Computed values

Sr2LaPtO6 (Fm-3m) by r2SCAN => highest ν_NQR(O) 1.43 MHz
C₆H₈BKN₄ (Cmc2₁) by r2SCAN+rVV10 => modulus of elasticity in shear 5.8 GPa, E 15.0 GPa, transverse contraction ratio 0.29, crystallographic density Dx 1.48 g/cm3, hydrostatic bulk modulus 11.7 GPa, elastic anisotropy (universal index) 0.91